Computed values

In-Ga-Zn oxide (amorphous, 1:2:1 metal atomic ratio), O atom (neighbours Ga at 1.89 Å (which has 5 O), Ga at 1.89 Å (5 O), Zn at 1.98 Å (4 O)), defect-free, quenched sample 8, 1 eV broadening, energy scale calibrated to ZnO's measured peak by LAK with a full core hole on r²SCAN geometries (remark: not checked against measurements; a learned potential made the glass) -> oxygen K-shell absorption cross-section σ at the spectrum's only peak 1.34 Mb
In-Ga-Zn oxide (amorphous, 2:1:2 metal atomic ratio), O atom (of a hydroxyl; neighbours Ga at 1.86 Å (which has 4 O), Zn at 2.00 Å (4 O); H at 0.975 Å; 0.97 Å from the defect) at interstitial H (charge +1; as a hydroxyl; nearest metals Ga at 2.4 Å, Zn at 2.4 Å, Ga at 2.9 Å, Zn at 3.0 Å and In at 3.3 Å), 1 eV broadening, energy scale calibrated to ZnO's measured peak by r²SCAN with half a core hole (remark: not checked against measurements; a learned potential made the glass) -> oxygen K-edge photoabsorption cross section at peak 1 of 4 1.32 Mb, O K-edge XAS peak cross-section (peak 2 of 4) 1.33 Mb, O K-edge XANES intensity at the top of peak 3 of 4 (as a cross section) 0.81 Mb, photoabsorption cross-section σ at O K-edge peak 4 of 4 0.59 Mb
amorphous In-Zn oxide (In:Zn = 1:2), O atom (neighbours Zn at 1.95 Å (which has 4 O), In at 2.02 Å (5 O), In at 2.04 Å (4 O); 2.39 Å from the defect) at an O vacancy (charge +2; the missing O was bonded to 3 In and 1 Zn; nearest metals In at 2.3 Å, Zn at 2.5 Å, In at 2.7 Å, In at 3.2 Å and In at 3.3 Å), 1 eV broadening, energy scale calibrated to ZnO's measured peak by r²SCAN with a full core hole (remark: not checked against measurements; a learned potential made the glass) -> oxygen K-edge photoabsorption cross section at peak 1 of 2 0.79 Mb, O K-edge XAS peak cross-section (peak 2 of 2) 0.90 Mb
a-In-Zn-O (cation ratio In:Zn = 1:5), O atom (neighbours Zn at 1.97 Å (which has 4 O), Zn at 2.01 Å (4 O), In at 2.11 Å (5 O), In at 2.22 Å (5 O)), defect-free, quenched sample 3, 1 eV broadening, energy scale calibrated to ZnO's measured peak by r²SCAN with half a core hole (remark: not checked against measurements; a learned potential made the glass) -> oxygen K-edge photoabsorption cross section at peak 1 of 3 0.88 Mb, O K-edge XAS peak cross-section (peak 2 of 3) 1.02 Mb, O K-edge XANES intensity at the top of peak 3 of 3 (as a cross section) 0.56 Mb
a-InGaZnO$_4$ (cooling rate 3 K/ps), O atom (of a hydroxyl; neighbours Ga at 1.88 Å (which has 4 O), Zn at 2.09 Å (4 O), Zn at 2.39 Å (4 O); H at 0.974 Å; 0.97 Å from the defect) at interstitial H (charge +1; as a hydroxyl; nearest metals Zn at 2.6 Å, Ga at 2.6 Å, Zn at 2.7 Å, In at 2.8 Å and In at 3.2 Å), 1 eV broadening, energy scale calibrated to ZnO's measured peak by r²SCAN with a full core hole (remark: not checked against measurements; a learned potential made the glass; includes a lasting rearrangement of the glass) -> oxygen K-edge photoabsorption cross section at peak 1 of 2 1.31 Mb, O K-edge XAS peak cross-section (peak 2 of 2) 0.85 Mb
a-In-Zn-O (cation ratio In:Zn = 5:1), O atom (neighbours In at 2.08 Å (which has 5 O), In at 2.12 Å (5 O), In at 2.15 Å (6 O); 3.88 Å from the defect) at an O vacancy (charge 0; the missing O was bonded to 3 In; nearest metals In at 1.6 Å, In at 1.7 Å, In at 2.0 Å and In at 3.8 Å), 1 eV broadening, energy scale calibrated to ZnO's measured peak by LAK with a full core hole on r²SCAN geometries (remark: not checked against measurements; a learned potential made the glass) -> oxygen K-edge photoabsorption cross section at peak 1 of 4 0.58 Mb, O K-edge XAS peak cross-section (peak 2 of 4) 0.80 Mb, O K-edge XANES intensity at the top of peak 3 of 4 (as a cross section) 0.73 Mb, photoabsorption cross-section σ at O K-edge peak 4 of 4 0.45 Mb
Ga$_2$O$_3$ (amorphous), mean spectrum of 8 random O atoms, defect-free, quenched sample 8, 1 eV broadening, energy scale calibrated to ZnO's measured peak by r²SCAN with half a core hole (remark: not checked against measurements; a learned potential made the glass) -> oxygen K-edge photoabsorption cross section at peak 1 of 2 1.07 Mb, O K-edge XAS peak cross-section (peak 2 of 2) 0.96 Mb
amorphous Ga-Zn oxide (Ga:Zn = 5:1), O atom (neighbours Ga at 1.79 Å (which has 4 O), Zn at 1.94 Å (5 O), Ga at 1.97 Å (6 O)), defect-free, quenched sample 3, 1 eV broadening, energy scale calibrated to ZnO's measured peak by r²SCAN with a full core hole (remark: not checked against measurements; a learned potential made the glass) -> oxygen K-edge photoabsorption cross section at peak 1 of 4 1.06 Mb, O K-edge XAS peak cross-section (peak 2 of 4) 0.88 Mb, O K-edge XANES intensity at the top of peak 3 of 4 (as a cross section) 0.62 Mb, photoabsorption cross-section σ at O K-edge peak 4 of 4 0.46 Mb
amorphous Ga-Zn oxide (Ga:Zn = 1:2), O atom (neighbours Zn at 1.86 Å (which has 3 O), Ga at 1.87 Å (4 O), Ga at 1.97 Å (4 O); 2.21 Å from the defect) at an O vacancy (charge +2; the missing O was bonded to 1 Ga and 3 Zn; nearest metals Ga at 2.1 Å, Zn at 2.2 Å, Zn at 2.4 Å, Zn at 3.1 Å and Zn at 3.1 Å), 1 eV broadening, energy scale calibrated to ZnO's measured peak by r²SCAN with half a core hole (remark: not checked against measurements; a learned potential made the glass) -> oxygen K-edge photoabsorption cross section at peak 1 of 2 1.22 Mb, O K-edge XAS peak cross-section (peak 2 of 2) 0.54 Mb
amorphous In-Ga-Zn oxide (In:Ga:Zn = 1:4:1), O atom (neighbours Ga at 1.81 Å (which has 4 O), Zn at 1.88 Å (4 O), Zn at 2.05 Å (4 O); 2.63 Å from the defect) at an O vacancy (charge +2; the missing O was bonded to 2 In and 1 Ga; nearest metals In at 2.3 Å, Ga at 2.7 Å, In at 2.8 Å, Ga at 3.1 Å and Ga at 3.3 Å), 1 eV broadening, energy scale calibrated to ZnO's measured peak by r²SCAN with half a core hole (remark: not checked against measurements; a learned potential made the glass) -> oxygen K-edge photoabsorption cross section at peak 1 of 3 1.25 Mb, O K-edge XAS peak cross-section (peak 2 of 3) 1.02 Mb, O K-edge XANES intensity at the top of peak 3 of 3 (as a cross section) 0.54 Mb
a-In-Ga-O (cation ratio In:Ga = 1:2), O atom (neighbours In at 2.12 Å (which has 5 O), In at 2.12 Å (6 O), Ga at 2.13 Å (5 O), In at 2.20 Å (6 O)), defect-free, quenched sample 5, 1 eV broadening, energy scale calibrated to ZnO's measured peak by r²SCAN with half a core hole (remark: not checked against measurements; a learned potential made the glass) -> oxygen K-edge photoabsorption cross section at peak 1 of 4 0.93 Mb, O K-edge XAS peak cross-section (peak 2 of 4) 0.79 Mb, O K-edge XANES intensity at the top of peak 3 of 4 (as a cross section) 0.86 Mb, photoabsorption cross-section σ at O K-edge peak 4 of 4 1.01 Mb
a-In-Ga-O (cation ratio In:Ga = 1:5), O atom (neighbours Ga at 1.87 Å (which has 4 O), Ga at 1.94 Å (5 O), Ga at 1.96 Å (5 O)), defect-free, quenched sample 7, 1 eV broadening, energy scale calibrated to ZnO's measured peak by r²SCAN with a full core hole (remark: not checked against measurements; a learned potential made the glass) -> oxygen K-edge photoabsorption cross section at peak 1 of 3 1.18 Mb, O K-edge XAS peak cross-section (peak 2 of 3) 0.72 Mb, O K-edge XANES intensity at the top of peak 3 of 3 (as a cross section) 0.46 Mb